Computed values

| Compound | Symmetry | Case | Functional | Remark | Result |
|---|---|---|---|---|---|
| NbW7 | P4/mmm | (100) surface | r²SCAN | on the NbW3 side of (100), next to Nb and W | r2SCAN final-state (FS) energy of H2O split into neighbouring adsorbates -2.39 eV |
| S1 Ta1 Te1 | P-3m1 | - | r²SCAN+D4 | - | net magnetic moment μ 0.00 μB/atom |
| Hg4 In5 Se1 | R-3m | - | r²SCAN+rVV10 | - | mean atomic volume 25.4 Å^3/atom |
| Ag2 Sn2 Sr1 | I4/mmm | - | r²SCAN | - | theoretical density 7.00 g cm⁻³; ΔE vs. competing phases -13 meV/atom; atomisation energy per atom 3.19 eV atom⁻¹; DOS(E_F) 0.32 per eV per atom |
| Y2Cu3Si | Pmm2 | - | r²SCAN | - | theoretical density 5.97 g cm⁻³; ΔE vs. competing phases 47 meV/atom; atomisation energy per atom 4.54 eV atom⁻¹; DOS(E_F) 0.58 per eV per atom |
| Ti3Si2 | P4/mbm | - | r²SCAN | - | shear modulus 112 GPa; modulus of elasticity in tension 270 GPa |
| Ga1 Hf4 N2 | Cmcm | - | r²SCAN | - | ΔE_f -1.30 eV atom⁻¹ |
| TiFe2Al5 | I4/mmm | neutral Ti vacancy | r²SCAN | - | ΔM_tot per vacancy 0.81 μB |
| Zr2Si (dizirconium silicide) | I4/mcm | (103) surface plane | GGA-PBEsol | - | WF 3.68 eV |
| O4 Sn1 Ti1 | Cmmm | - | HSE | - | calculated direct band gap 3.40 eV |
| AlTi3N4 | Pm-3m | dilute S solute | r²SCAN | - | E_sol(S_N) 0.50 eV; ΔH_sol(S on N site) at saturation 2.76 eV; relaxation volume of S on the N site 12.1 Å3 |
| Nb1 O56 Ti8 V15 | R3 | - | r²SCAN | - | ΔE_f -2.76 eV atom⁻¹ |